Simulation summary

We ran hybrid DFT (HSE06) on the point defect V_F⁰ in Co₂PbF₆ in No. 162 (27-site supercell) and found that its theoretical widest gap near the Fermi level is 1.818 eV, its theoretical gap between filled and empty levels is 1.818 eV, its net spin moment of the cell is 17 μB and its largest spin moment on one atom is 2.787 μB.
We ran hybrid DFT (HSE06) on Zn₁₂Hg₃S₃As₂Se₁₀ in No. 8 (far configuration) and found that its theoretical widest gap near the Fermi level is 1.240 eV and its theoretical gap between filled and empty levels is 0.000 eV.
When the point defect Sb_Al in Al₂MgO₄ in No. 141 (1-in-8 replacement) is calculated with hybrid DFT (HSE06), the theoretical widest gap near the Fermi level is 3.020 eV and the theoretical gap between filled and empty levels is 3.020 eV.
We ran DD-r2SCANH on the point defect Ge_Zn⁰ in ZnLi₂GeO₄ in No. 31 (32-site supercell) and found that its theoretical widest gap near the Fermi level is 4.484 eV and its theoretical gap between filled and empty levels is 4.484 eV.
We ran BEEF-vdW on the point defect V_Pb⁰ in PbCsF₃ in No. 161 (30-site supercell) and found that its theoretical widest gap near the Fermi level is 3.316 eV and its theoretical gap between filled and empty levels is 0.469 eV.
When a neutral O vacancy (site 3 of 6) in MgCd3Zn2O6 in Pm (24-atom cell) is calculated with hybrid DFT (HSE06), the theoretical widest gap near the Fermi level is 1.729 eV and the theoretical gap between filled and empty levels is 1.729 eV.
We ran DFT (r2SCAN) on 2H-SiC in P63mc and found that its theoretical widest gap near the Fermi level is 2.657 eV and its theoretical gap between filled and empty levels is 2.657 eV. Experimentally, it has a band gap of 3.2 eV (2H).
We ran hybrid DFT (HSE06) on Ga₃PAsSb in No. 8 and found that its theoretical widest gap near the Fermi level is 0.435 eV and its theoretical gap between filled and empty levels is 0.435 eV.
When Bi₂CaO₆ in No. 162 is calculated with DFT-LDA, the theoretical widest gap near the Fermi level is 1.054 eV and the theoretical gap between filled and empty levels is 1.054 eV.
We ran hybrid DFT (HSE06) on vanadium on the W site in W₂InRbO₈ in No. 164 (1-in-6 replacement) and found that its theoretical widest gap near the Fermi level is 4.016 eV, its theoretical gap between filled and empty levels is 1.519 eV, its net spin moment of the cell is 1 μB and its largest spin moment on one atom is 0.622 μB.
We ran hybrid DFT (HSE06) on the point defect N_O in NbYbBa₂O₆ in No. 225 (1-in-18 replacement) (remark: 4f levels left out; 4f moments left out) and found that its theoretical widest gap near the Fermi level is 2.408 eV, its theoretical gap between filled and empty levels is 0.000 eV, its net spin moment of the cell is 1 μB and its largest spin moment on one atom is 0.636 μB.
When AlGa₄CuTe₈ in No. 111 is calculated with CAM-B3LYP, the theoretical widest gap near the Fermi level is 3.444 eV and the theoretical gap between filled and empty levels is 3.444 eV.
We ran hybrid DFT (HSE06) on the point defect Asᵢ⁰ in Ga₅As₄Sb in No. 82 (40-site supercell) and found that its theoretical widest gap near the Fermi level is 0.475 eV, its theoretical gap between filled and empty levels is 0.475 eV, its net spin moment of the cell is 1 μB and its largest spin moment on one atom is 0.264 μB.
When Zn3S2Se in P31m is calculated with PBEsol+D3(BJ), the theoretical widest gap near the Fermi level is 1.904 eV and the theoretical gap between filled and empty levels is 1.904 eV.
We ran hybrid DFT (HSE06) on the point defect V_O⁰ (next to 1 Te) in NiLa₂Ba₂Te₂O₁₂ in No. 148 (38-site supercell) and found that its theoretical widest gap near the Fermi level is 2.929 eV, its theoretical gap between filled and empty levels is 2.929 eV, its net spin moment of the cell is 4 μB and its largest spin moment on one atom is 1.758 μB.
When Al₂AsSb in No. 6 is calculated with DD-RSH-CAM, the theoretical widest gap near the Fermi level is 1.246 eV and the theoretical gap between filled and empty levels is 1.246 eV.